With ωB97X-D3(BJ), we obtain for gaseous V(SH)⁺ (quartet, cation of: (sulfanyl)vanadium) a zero-point energy of 0.229 eV.

With ωB97X-D3(BJ), we obtain for gaseous Zn(OiPr) (name: isopropoxozinc) a zero-point energy of 2.658 eV.